Sc3Pt5 (Cmmm) by r2SCAN (remark: metallic, and in good metals electrons carry most of the heat) => bulk over shear modulus 3.94, longitudinal sound speed 4.08 km/s, transverse sound speed 1.78 km/s, mean sound speed 2.01 km/s, Debye temperature 234 K, minimum lattice thermal conductivity 0.65 W/(m K)
CuNi$_{3}$Se$_{6}$ (R3) by r2SCAN => states at the Fermi level per eV per atom of its element (Cu 3d) 0.27, states at the Fermi level per eV per atom of its element (Ni 3d) 0.55, states at the Fermi level per eV per atom of its element (Se 4p) 0.47
AlSn$_{2}$Y (P4/mmm) by r2SCAN => states at Fermi level with spin-orbit coupling 0.40 per eV per atom
CHf$_{2}$Mg (P6$_{3}$/mmc) by r2SCAN => plasma frequency 4.11 eV, rms Fermi velocity 4.85 ×10⁵ m/s, resistivity times mean free path 15.4 ×10⁻¹⁶ Ω m², lowest plasma frequency 2.24 eV, highest plasma frequency 4.78 eV, resistivity times mean free path along best axis 11.7 ×10⁻¹⁶ Ω m²
CsMn$_{3}$O$_{6}$ (C2) by r2SCAN+U => electron mass (along b) 1.7 m_e, electron mass (along a) 2.2 m_e, electron mass (normal to the ab plane) 35 m_e
C16H8F4N2 (C2/c) by r2SCAN+rVV10 => mean Bader charge (C) 0.29 e, mean Bader charge (H) 0.09 e, mean Bader charge (N) -1.28 e, mean Bader charge (F) -0.68 e
Ca$_{2}$MoO$_{6}$Sr (P2$_{1}$/c) by r2SCAN => field gradient Vzz (Sr) -9.32 ×10²¹ V/m², field gradient's asymmetry (Sr) 0.45, quadrupole coupling size (Sr) 68.7 MHz, highest NQR line (Sr) 11.3 MHz, field gradient Vzz (Ca) -3.19 ×10²¹ V/m², field gradient's asymmetry (Ca) 0.90
CuNiZr (Cmcm) by r2SCAN => nearest neighbours (Cu–Cu) 2.49 Å, nearest neighbours (Ni–Cu) 2.52 Å, nearest neighbours (Zr–Ni) 2.65 Å
Ga$_{2}$IrLa$_{8}$ (C2/m) by r2SCAN => electrons per atom (filled shells, Ga 4s) 1.2, band centre from the Fermi level (filled shells, Ga 4s) -5.87 eV, electrons per atom (filled shells, Ga 4p) 2.1, band centre from the Fermi level (filled shells, Ga 4p) -1.38 eV
Bi$_{3}$C$_{3}$Nb$_{2}$Zr$_{4}$ (C2/c) by r2SCAN => resistivity times mean free path along worst axis 29.7 ×10⁻¹⁶ Ω m²
AgCuLaY (P4mm) by r2SCAN => absorption of a small sphere in water (400 to 700 nm) 25 μm²/μm³, absorption of a small sphere in water (700 to 1350 nm) 7.2 μm²/μm³
BrCdClO$_{2}$Sn$_{2}$ (Cm) by r2SCAN+rVV10 shifted to the HSE06 gap => refractive index at long wavelengths 2.20, electronic permittivity 4.82, refractive index at 589 nm 2.31, birefringence at long wavelengths 0.119, birefringence at 589 nm 0.168, Abbe number 13
Cr6GaAs (R-3) by r2SCAN => net moment 0.0 μB per atom
Co$_{3}$Ga$_{16}$Gd$_{4}$ (P4/mmm) by r2SCAN => shear modulus 66.3 GPa, Young's modulus 161 GPa, Poisson ratio 0.22, density 8.02 g/cm³, hydrostatic bulk modulus 94.9 GPa, universal anisotropy index 0.09
B$_{2}$Ni$_{8}$Pt (C2/m) by r2SCAN => nearest neighbours (Ni–B) 2.03 Å, nearest neighbours (Ni–Pt) 2.44 Å
AuCo$_{8}$Zr$_{3}$ (P3m1) by r2SCAN => states at Fermi level with spin-orbit coupling 1.01 per eV per atom